DFT results

When Na2LiCo3O6 (C2/m) is calculated with DFT (PBE), the ΔE_mix vs. R-3m LiCoO2 and R-3m NaCoO2 is 18.53 meV atom⁻¹.